{"compound": "CuAlSnSe4", "space_group": "No. 82", "method": "HSE06+SOC", "intrinsic carrier concentration at 900 K [cm^-3]": 4.4e+15}
{"compound": "Ba3SnO", "space_group": "No. 74", "method": "HSE06+SOC", "intrinsic carrier concentration at room temperature [cm^-3]": 3.4e+18, "intrinsic carrier concentration at 600 K [cm^-3]": 1.6e+19, "intrinsic carrier concentration at 900 K [cm^-3]": 3.6e+19}
{"compound": "CsCl-type RuSi", "space_group": "No. 221", "method": "r2SCAN+SOC", "remark": "The undoped crystal's own electrons and holes change the coefficient by 10 μV/K or more up to 10²⁰ per cm³ at 300 K, up to 10²¹ at 600 K and up to 10²¹ at 900 K, and the second set's often at heavier doping and lower temperature too. Those values, of which some even have their sign reversed, hang on the overlap, and on giving electrons and holes the same relaxation time. HSE06 gives these bands no gap", "intrinsic carrier concentration at room temperature [cm^-3]": 1.5e+21, "intrinsic carrier concentration at 600 K [cm^-3]": 1.6e+21, "intrinsic carrier concentration at 900 K [cm^-3]": 1.6e+21}
{"compound": "BaIr4S8", "space_group": "C2/m", "method": "HSE06+SOC", "intrinsic carrier concentration at 900 K [cm^-3]": 2.6e+16}
{"compound": "BiInSe2", "space_group": "No. 160", "method": "HSE06+SOC", "intrinsic carrier concentration at room temperature [cm^-3]": 9.4e+16, "intrinsic carrier concentration at 600 K [cm^-3]": 1.9e+18, "intrinsic carrier concentration at 900 K [cm^-3]": 9.5e+18}
{"compound": "BaAuSb", "space_group": "No. 194", "method": "r2SCAN+SOC", "remark": "The undoped crystal's own electrons and holes change the coefficient by 10 μV/K or more up to 10²⁰ per cm³ at 300 K, up to 10²⁰ at 600 K and up to 10²⁰ at 900 K, and the second set's often at heavier doping and lower temperature too. Those values, of which some even have their sign reversed, hang on the overlap, and on giving electrons and holes the same relaxation time. r2SCAN can close a real gap", "intrinsic carrier concentration at room temperature [cm^-3]": 2.5e+19, "intrinsic carrier concentration at 600 K [cm^-3]": 4.1e+19, "intrinsic carrier concentration at 900 K [cm^-3]": 7e+19}
{"compound": "Ta2PdSe2S4", "space_group": "No. 12", "method": "r2SCAN+SOC", "remark": "The undoped crystal's own electrons and holes change the coefficient by 10 μV/K or more up to 10²⁰ per cm³ at 300 K, up to 10²⁰ at 600 K and up to 10²¹ at 900 K, and the second set's often at heavier doping and lower temperature too. Those values, of which some even have their sign reversed, hang on the overlap, and on giving electrons and holes the same relaxation time. r2SCAN can close a real gap. HSE06 gives these bands no gap", "intrinsic carrier concentration at room temperature [cm^-3]": 4.4e+20, "intrinsic carrier concentration at 600 K [cm^-3]": 4.7e+20, "intrinsic carrier concentration at 900 K [cm^-3]": 5.2e+20}
{"compound": "stannite Cu2HgSiTe4", "space_group": "I-42m", "method": "HSE06+SOC", "intrinsic carrier concentration at 600 K [cm^-3]": 4e+16, "intrinsic carrier concentration at 900 K [cm^-3]": 6.7e+17}
{"compound": "Tl2HgSnSe4", "space_group": "No. 121", "method": "r2SCAN+SOC", "remark": "The undoped crystal's own electrons and holes change the coefficient by 10 μV/K or more up to 10¹⁹ per cm³ at 900 K, and the second set's often at heavier doping and lower temperature too. Those values hang on the gap, and on giving electrons and holes the same relaxation time. r2SCAN usually makes a gap too narrow. HSE06 gives these bands a gap of 0.91 eV", "intrinsic carrier concentration at 600 K [cm^-3]": 3.5e+16, "intrinsic carrier concentration at 900 K [cm^-3]": 7.8e+17}
{"compound": "Sr2CaP4", "space_group": "No. 43", "method": "r2SCAN+SOC", "remark": "The undoped crystal's own electrons and holes change the coefficient by 10 μV/K or more up to 10¹⁸ per cm³ at 900 K, and the second set's often at heavier doping and lower temperature too. Those values hang on the gap, and on giving electrons and holes the same relaxation time. r2SCAN usually makes a gap too narrow. HSE06 gives these bands a gap of 1.50 eV", "intrinsic carrier concentration at 600 K [cm^-3]": 5.7e+15, "intrinsic carrier concentration at 900 K [cm^-3]": 4.2e+17}
{"compound": "TiBe", "space_group": "Pm-3m", "method": "HSE06+SOC", "intrinsic carrier concentration at room temperature [cm^-3]": 8.2e+20, "intrinsic carrier concentration at 600 K [cm^-3]": 9.2e+20, "intrinsic carrier concentration at 900 K [cm^-3]": 1.1e+21}
{"compound": "BaAu2SnS4", "space_group": "No. 23", "method": "r2SCAN+SOC", "remark": "The undoped crystal's own electrons and holes change the coefficient by 10 μV/K or more up to 10¹⁸ per cm³ at 900 K, and the second set's often at heavier doping and lower temperature too. Those values hang on the gap, and on giving electrons and holes the same relaxation time. r2SCAN usually makes a gap too narrow. HSE06 gives these bands a gap of 1.46 eV", "intrinsic carrier concentration at 600 K [cm^-3]": 2.1e+15, "intrinsic carrier concentration at 900 K [cm^-3]": 1.1e+17}
{"compound": "Th2B2C3", "space_group": "No. 58", "method": "HSE06+SOC", "intrinsic carrier concentration at room temperature [cm^-3]": 1.5e+21, "intrinsic carrier concentration at 600 K [cm^-3]": 1.5e+21, "intrinsic carrier concentration at 900 K [cm^-3]": 1.6e+21}
{"compound": "PbNb3S6", "space_group": "No. 193", "method": "HSE06+SOC", "intrinsic carrier concentration at room temperature [cm^-3]": 2.8e+21, "intrinsic carrier concentration at 600 K [cm^-3]": 2.8e+21, "intrinsic carrier concentration at 900 K [cm^-3]": 2.8e+21}
{"compound": "Cs2ZrSe3", "space_group": "No. 63", "method": "r2SCAN+SOC", "intrinsic carrier concentration at 900 K [cm^-3]": 6.9e+15}
{"compound": "BaNiN3", "space_group": "C2/m", "method": "HSE06+SOC", "intrinsic carrier concentration at 900 K [cm^-3]": 3.3e+16}
{"compound": "BaCaMgSb2", "space_group": "No. 36", "method": "r2SCAN+SOC", "remark": "The undoped crystal's own electrons and holes change the coefficient by 10 μV/K or more up to 10¹⁸ per cm³ at 600 K and up to 10¹⁹ at 900 K, and the second set's often at heavier doping and lower temperature too. Those values hang on the gap, and on giving electrons and holes the same relaxation time. r2SCAN usually makes a gap too narrow. HSE06 gives these bands a gap of 0.64 eV", "intrinsic carrier concentration at room temperature [cm^-3]": 4.1e+14, "intrinsic carrier concentration at 600 K [cm^-3]": 1.6e+17, "intrinsic carrier concentration at 900 K [cm^-3]": 1.6e+18}
{"compound": "Ta2Ru3Sn2", "space_group": "R3m", "method": "r2SCAN+SOC", "remark": "The undoped crystal's own electrons and holes change the coefficient by 10 μV/K or more up to 10¹⁹ per cm³ at 600 K and up to 10¹⁹ at 900 K, and the second set's often at heavier doping and lower temperature too. Those values hang on the gap, and on giving electrons and holes the same relaxation time. HSE06 gives these bands a gap of 0.84 eV", "intrinsic carrier concentration at room temperature [cm^-3]": 2.6e+15, "intrinsic carrier concentration at 600 K [cm^-3]": 8.1e+17, "intrinsic carrier concentration at 900 K [cm^-3]": 8.7e+18}
{"compound": "In2S3", "space_group": "No. 44", "method": "r2SCAN+SOC", "intrinsic carrier concentration at 900 K [cm^-3]": 2.9e+16}
{"compound": "ordered Sn0.5Ge0.5Te", "space_group": "No. 160", "method": "HSE06+SOC", "intrinsic carrier concentration at room temperature [cm^-3]": 3.3e+18, "intrinsic carrier concentration at 600 K [cm^-3]": 1.6e+19, "intrinsic carrier concentration at 900 K [cm^-3]": 4e+19}
{"compound": "BaYCuSeS2", "space_group": "Cmcm", "method": "HSE06+SOC", "intrinsic carrier concentration at 900 K [cm^-3]": 3.8e+14}
{"compound": "MgPtAu2O4", "space_group": "No. 10", "method": "r2SCAN+SOC", "remark": "The undoped crystal's own electrons and holes change the coefficient by 10 μV/K or more up to 10¹⁹ per cm³ at 300 K, up to 10¹⁹ at 600 K and up to 10²⁰ at 900 K, and the second set's often at heavier doping and lower temperature too. Those values hang on the gap, and on giving electrons and holes the same relaxation time. r2SCAN usually makes a gap too narrow. HSE06 gives these bands a gap of 0.75 eV", "intrinsic carrier concentration at room temperature [cm^-3]": 2.5e+18, "intrinsic carrier concentration at 600 K [cm^-3]": 2e+19, "intrinsic carrier concentration at 900 K [cm^-3]": 5.9e+19}
{"compound": "Sb2Te3", "space_group": "No. 12", "method": "HSE06+SOC", "intrinsic carrier concentration at room temperature [cm^-3]": 3.2e+15, "intrinsic carrier concentration at 600 K [cm^-3]": 5.8e+17, "intrinsic carrier concentration at 900 K [cm^-3]": 5.3e+18}
{"compound": "YIn3S6", "space_group": "No. 11", "method": "r2SCAN+SOC", "intrinsic carrier concentration at 900 K [cm^-3]": 6.5e+15}
{"compound": "HfTi2Ni3PdAs4", "space_group": "No. 6", "method": "HSE06+SOC", "intrinsic carrier concentration at room temperature [cm^-3]": 1.3e+20, "intrinsic carrier concentration at 600 K [cm^-3]": 2e+20, "intrinsic carrier concentration at 900 K [cm^-3]": 3.4e+20}
{"compound": "half-Heusler HfIrSb", "method": "r2SCAN+SOC", "intrinsic carrier concentration at 600 K [cm^-3]": 3.3e+14, "intrinsic carrier concentration at 900 K [cm^-3]": 3.4e+16}
{"compound": "HgGeTe", "space_group": "P3m1", "method": "r2SCAN+SOC", "remark": "The undoped crystal's own electrons and holes change the coefficient by 10 μV/K or more up to 10²¹ per cm³ at 300 K, up to 10²¹ at 600 K and up to 10²¹ at 900 K, and the second set's often at heavier doping and lower temperature too. Those values, of which some even have their sign reversed, hang on the overlap, and on giving electrons and holes the same relaxation time. r2SCAN can close a real gap. HSE06 gives these bands no gap", "intrinsic carrier concentration at room temperature [cm^-3]": 1.4e+21, "intrinsic carrier concentration at 600 K [cm^-3]": 1.5e+21, "intrinsic carrier concentration at 900 K [cm^-3]": 1.5e+21}
{"compound": "pyrite-type PtBi2", "space_group": "Pa-3", "method": "HSE06+SOC", "intrinsic carrier concentration at room temperature [cm^-3]": 3.6e+20, "intrinsic carrier concentration at 600 K [cm^-3]": 4.2e+20, "intrinsic carrier concentration at 900 K [cm^-3]": 5.3e+20}
{"compound": "AgInTe2", "space_group": "P-4m2", "method": "r2SCAN+SOC", "remark": "The undoped crystal's own electrons and holes change the coefficient by 10 μV/K or more up to 10¹⁸ per cm³ at 300 K, up to 10¹⁹ at 600 K and up to 10²⁰ at 900 K, and the second set's often at heavier doping and lower temperature too. Those values, of which some even have their sign reversed, hang on the gap, and on giving electrons and holes the same relaxation time. r2SCAN usually makes a gap too narrow. HSE06 gives these bands a gap of 0.45 eV", "intrinsic carrier concentration at room temperature [cm^-3]": 1.2e+17, "intrinsic carrier concentration at 600 K [cm^-3]": 1.4e+18, "intrinsic carrier concentration at 900 K [cm^-3]": 6e+18}
{"compound": "SrAl2Sb2", "space_group": "No. 166", "method": "r2SCAN+SOC", "remark": "The undoped crystal's own electrons and holes change the coefficient by 10 μV/K or more up to 10¹⁸ per cm³ at 300 K, up to 10¹⁹ at 600 K and up to 10¹⁹ at 900 K, and the second set's often at heavier doping and lower temperature too. Those values, of which some even have their sign reversed, hang on the gap, and on giving electrons and holes the same relaxation time. r2SCAN usually makes a gap too narrow. HSE06 gives these bands a gap of 0.29 eV", "intrinsic carrier concentration at room temperature [cm^-3]": 1e+18, "intrinsic carrier concentration at 600 K [cm^-3]": 7.4e+18, "intrinsic carrier concentration at 900 K [cm^-3]": 2e+19}
{"compound": "Cu2HgSiTe3Se", "space_group": "No. 8", "method": "r2SCAN+SOC", "remark": "The undoped crystal's own electrons and holes change the coefficient by 10 μV/K or more up to 10¹⁸ per cm³ at 300 K, up to 10¹⁹ at 600 K and up to 10²⁰ at 900 K, and the second set's often at heavier doping and lower temperature too. Those values, of which some even have their sign reversed, hang on the gap, and on giving electrons and holes the same relaxation time. r2SCAN usually makes a gap too narrow. HSE06 gives these bands a gap of 0.59 eV", "intrinsic carrier concentration at room temperature [cm^-3]": 8e+17, "intrinsic carrier concentration at 600 K [cm^-3]": 5.3e+18, "intrinsic carrier concentration at 900 K [cm^-3]": 1.5e+19}
{"compound": "HgCdS2", "space_group": "Pmn21", "method": "HSE06+SOC", "intrinsic carrier concentration at 900 K [cm^-3]": 1.3e+16}